Within optB88-vdW//rev-vdW-DF2, the conversion of adsorbed Pt(CH2CHCH2) and adsorbed oxygen into adsorbed Pt(CH2CHCH) and adsorbed OH on Pt(111) (remark: this method puts whole depositions too far uphill) is found to have a reaction energy (each species adsorbed separately) of 0.32 eV. Within HSE06-D3(BJ)//r²SCAN+rVV10, the etch step (*O)SiF3 + HF(g) + NH3(g) → *OH + NH3(g) + SiF4(g) (HF breaking the last Si-O back bond, with NH3 as the proton's relay; once the site has reacted with 2 HF) on OH-terminated α-cristobalite SiO2(101) (4.9 single silanols/nm²) (1.63 nm² cell) (remark: not checked against measurements) is found to have a reaction energy (from the separated reactants to the separated products) of -0.07 eV, a reaction energy (from the separated reactants to the adsorbed products, before desorption) of -0.92 eV and a desorption energy of both gaseous products of 0.85 eV. the reaction Rh(CH2CHCHCH2)(Cp)* + O* → Rh(CH2CHCHCH)(Cp)* + OH* on Rh(100) was studied in rev-vdW-DF2 (remark: this method puts whole depositions too far uphill; an adsorbate's ring lies on the surface, and has nearly left its metal), where its reaction energy (each species adsorbed separately) equals -0.39 eV. Within r²SCAN+rVV10//rev-vdW-DF2, the reaction Al(C2H5)F* → AlF* + C2H5* on Al-terminated NiAl(100) (remark: this method puts whole depositions too far uphill) is found to have a reaction energy (each species adsorbed separately) of -0.33 eV. Within HSE06-D3(BJ)//r²SCAN+rVV10, the reaction In(CH3)3(g) → In(CH3)2* + CH3* (dissociative adsorption; In(CH3)2 goes to the N atom and CH3 to the In atom) at two bonded surface atoms (bare In and bare N) on clean InN(11-20) (1.40 nm² cell) (remark: not checked against measurements) is found to have a reaction energy (from the separated reactants to the product) of -2.33 eV. Within r²SCAN+rVV10, the etch step (*Si)(*SiH)2SiH + F2(g) → (*Si)(*SiH)2SiF + HF(g) (F2 replacing H) on Si(110) with a monolayer of H (one on each outermost Si atom) (1.25 nm² cell) (remark: not checked against measurements) is found to have a reaction energy (from the separated reactants to the separated products) of -6.65 eV. Within RPBE//rev-vdW-DF2, the reaction AlHCl2* → AlHCl* + Cl* on Al-terminated Ni2Al3(10-11) (remark: this method puts whole depositions too far uphill) is found to have a reaction energy (each species adsorbed separately) of -0.31 eV. Within r²SCAN+rVV10//rev-vdW-DF2, the reaction SiH3Cl* → SiH3* + Cl* on Si-terminated MnP-type RhSi(011) (axes b < a < c) precovered with 4.4 CH2CHCH2 per nm² (1.58 nm² cell) (remark: not checked against measurements; an adsorbed state may be short-lived; the layer rearranges into a higher form than its reference, and a lower one may exist) is found to have a reaction energy (each species adsorbed separately) of -0.54 eV. HCOOH* → CHOH* + O* on Mo(110) already carrying 1.8 × 10¹⁴ CH2CHCHCH2/cm² (1.12 nm² cell) was studied in rev-vdW-DF2 (remark: not checked against measurements; the layer has a lower arrangement that the search missed), where its reaction energy (each species adsorbed separately) equals -1.22 eV. Within RPBE//rev-vdW-DF2, NiCl2* → NiCl* + Cl* on Si-terminated NiSi2(111) with 8.7 Cl nm⁻² preadsorbed (1.15 nm² cell) (remark: this method puts whole depositions too far uphill; the surface itself rearranges; the layer rearranges into a higher form than its reference, and a lower one may exist) is found to have a reaction energy (each species adsorbed separately) of -0.47 eV. cyclo[C(CH2CH3)(SiI2)CHCHCHCH]* → EtCp* + SiI2* on Co/Si-terminated CoSi2(110) was studied in rev-vdW-DF2 (remark: not checked against measurements; an adsorbate has partly split), where its reaction energy (each species adsorbed separately) equals -0.06 eV. The reaction Sn-O + HCl → Sn-Cl + H-O of one molecule with one Sn-O bond in a-SnO2 (mean over 3 typical bonds) was studied in r²SCAN on r²SCAN+rVV10 geometries (remark: the same calculation in r2SCAN+rVV10 missed its lab check on reaction energies; a learned potential made the glass; the search is unsure in glasses with a metal; many such bonds gave no path; at some sites the attacked bond doesn't fully break; at some sites it includes a lasting rearrangement of the glass), where its reaction energy (from the free gas and the empty glass, negative if favourable) equals 2.61 eV. Within rev-vdW-DF2, the reaction BH2OC(CH3)(CHC(CH3)(O))* → BHOC(CH3)(CHC(CH3)(O))* + H* on Ir(211) (remark: not checked against measurements; a bond is so stretched that an adsorbate may be little more than its pieces; a lower, chelated state may have been missed) is found to have a reaction energy (each species adsorbed separately) of -0.59 eV. Cl elimination from adsorbed cyclo[CH(SiCl)CHCHCHCH] to cyclo[CH(Si)CHCHCHCH]* and Cl* on the NiSi(010) surface terminated by both Ni and Si (axes b < a < c) was studied in rev-vdW-DF2 (remark: not checked against measurements), where its reaction energy (each species adsorbed separately) equals 0.05 eV. Within optB88-vdW//rev-vdW-DF2, the reaction SiIN(CH3)2* → N(CH3)2* + SiI* on Si/Ti-terminated C54-TiSi2(131) (axes a < b < c) (remark: not checked against measurements; a bond is so stretched that an adsorbate may be little more than its pieces) is found to have a reaction energy (each species adsorbed separately) of 0.19 eV. Within r²SCAN+rVV10//rev-vdW-DF2, the HCOOH* → COOH* + H* step on ruthenium(0001) carrying 3.1 preadsorbed N,N'-dimethylacetamidinate (Me-amd) ligands per nm² (1.59 nm² cell, Me-amd: N,N'-dimethylacetamidinate) (remark: not checked against measurements) is found to have a reaction energy (each species adsorbed separately) of -1.12 eV. The etch step *NbBr2 + *Br → NbBr3(g) (the Nb is an adatom, and takes Br from the terrace) on Nb(110) with a terrace Br density of 0.8 per nm² (1.23 nm² cell) was studied in r²SCAN+rVV10 (remark: not checked against measurements; the open-shell product is less sure), where its reaction energy (to the separated products) equals 6.51 eV and its desorption energy of the gaseous product equals 6.11 eV. The reaction Ga-O + HBr → Ga-Br + H-O of one molecule with one Ga-O bond in a-Ga2O3 (at one 2.01 Å bond picked as typical, with the attacked Ga bonded to 6 O, and the leaving O to 3 Ga at angles of 112° and 136° to the bond) was studied in r²SCAN on r²SCAN+rVV10 geometries (remark: the same calculation in r2SCAN+rVV10 missed its lab check on reaction energies; a learned potential made the glass; other bonds change too; the search is unsure in glasses with a metal; the molecule falls apart with no barrier; includes a lasting rearrangement of the glass), where its reaction energy (from the free gas and the empty glass, negative if favourable) equals 2.32 eV. Within RPBE//rev-vdW-DF2, the reaction ZrHBr3* → ZrBr3* + H* on Al-terminated D023-ZrAl3(110) (remark: this method puts whole depositions too far uphill) is found to have a reaction energy (each species adsorbed separately) of 0.47 eV. Within r²SCAN+rVV10//rev-vdW-DF2, the reaction AlH2(Me-amd)* → AlH2* + Me-amd* on Al/Cu-terminated η2-CuAl(001) (axes b < c < a) (Me-amd: N,N'-dimethylacetamidinate) (remark: this method puts whole depositions too far uphill) is found to have a reaction energy (each species adsorbed separately) of -0.13 eV. the reaction Mo(NH3)(CO)4* → Mo(NH2)(CO)4* + H* on Mo/N-terminated β-Mo2N(001) was studied in rev-vdW-DF2 (remark: this method puts whole depositions too far uphill; a ligand is bound by another atom than usual), where its reaction energy (each species adsorbed separately) equals -0.56 eV. The etch step F2(g) → 2 F (near the surface, with no covalent bond to it), with none of the surface's bonds parted, where those two aren't free atoms, but lie 2.0 Å apart as the molecule's anion (the first reaction of F2 near the C-C back bond of (*C)2(*CH)CH) on H-terminated diamond(100)-(2×1) with one H per dimer atom (1.01 nm² cell) was studied in r²SCAN+rVV10 (remark: not checked against measurements; the gas has taken charge in one state, which semilocal DFT tends to put too low), where its reaction energy (from the separated reactants to the product) equals -0.59 eV. Within PBE0-D3(BJ) on r²SCAN+rVV10 geometries, the reaction Si-O + HF → Si-F + H-O of one molecule with one Si-O bond in a-Na2Si2O5 (at one 1.57 Å bond picked for a low transition state, with the attacked Si bonded to 4 O, and the leaving O to 1 Si and 3 Na at angles of 94°, 99° and 127° to the bond) (remark: the same calculation in r2SCAN+rVV10 missed its lab check on reaction energies; a learned potential made the glass; other bonds change too; the search is unsure in glasses with a metal; the attacked bond doesn't fully break) is found to have a reaction energy (from the free gas and the empty glass, negative if favourable) of -1.08 eV. The etch step (*As)2(*AsH)InF → the surface without it + InF(g) (InF leaving; once the site has reacted with 1 HF) on adsorbate-free InAs(110) (1.57 nm² cell) was studied in r²SCAN+rVV10 (remark: not checked against measurements), where its reaction energy (to the separated products) equals 2.54 eV and its desorption energy of the gaseous product equals 1.06 eV. The reaction Al-N + CH3OH → Al-OCH3 + H-N of one molecule with one Al-N bond in a-AlN (mean over 3 typical bonds) was studied in r²SCAN on r²SCAN+rVV10 geometries (remark: the same calculation in r2SCAN+rVV10 missed its lab check on reaction energies; a learned potential made the glass; the search is unsure in glasses with a metal; many such bonds gave no path; at some sites the attacked bond doesn't fully break), where its reaction energy (from the free gas and the empty glass, negative if favourable) equals 5.07 eV. Within rev-vdW-DF2, the reaction SiH3Cl* → SiH2Cl* + H* on Si-terminated Mo3Si(110) precovered with 3.7 PF3 per nm² (1.35 nm² cell) (remark: not checked against measurements; the layer rearranges into a higher form than its reference, and a lower one may exist) is found to have a reaction energy (each species adsorbed separately) of -0.11 eV. Within rev-vdW-DF2//r²SCAN+rVV10, the etch step *Ti + *OH + HBr(g) → *Ti-Br + H2O(g) (HBr turning OH into H2O; once the site has reacted with 1 HBr) on pristine anatase TiO2(001) (1.28 nm² cell) (remark: not checked against measurements; the surface is metastable, as it has a lower form) is found to have a reaction energy (from the separated reactants to the separated products) of -0.15 eV. the reaction HfF4* + SiI3* → HfF3* + SiFI3* on Si-terminated HfSi(210) (axes b < c < a) was studied in rev-vdW-DF2 (remark: this method puts whole depositions too far uphill; an adsorbate has partly split), where its reaction energy (each species adsorbed separately) equals 0.99 eV. The reaction SnH2* → SnH* + H* (decomposition of an adsorbed fragment; the group's H moves to a surface Ge atom that is bonded to its site) bridging neighbouring atoms of two dimers in one row (Ge and Ge) on otherwise unpassivated Ge(001)-(2×1) (2.56 nm² cell) was studied in HSE06-D3(BJ)//r²SCAN+rVV10 (remark: not checked against measurements; a state with two lone dangling bonds may have a lower, spin-polarized form; the surface rearranged as it relaxed), where its reaction energy equals -0.87 eV. Within rev-vdW-DF2, the reaction TiI4* + Si* → TiI3* + SiI* on Si/Ti-terminated Ti5Si3(0001) (remark: this method puts whole depositions too far uphill; the program warned about an electronic state) is found to have a reaction energy (each species adsorbed separately) of -0.79 eV. Within r²SCAN+rVV10//rev-vdW-DF2, the reaction SiHCl3* → SiHCl2* + Cl* on Si-terminated PtSi(011) (axes b < a < c) precovered with 3.8 CH3 per nm² (1.58 nm² cell) (remark: not checked against measurements) is found to have a reaction energy (each species adsorbed separately) of -1.64 eV. the conversion of adsorbed WF6 and adsorbed aluminum into adsorbed WF5 and adsorbed AlF on W(110) was studied in r²SCAN+rVV10//rev-vdW-DF2 (remark: this method puts whole depositions too far uphill; an adsorbed state has a lower form, perhaps behind a barrier), where its reaction energy (each species adsorbed separately) equals -2.92 eV.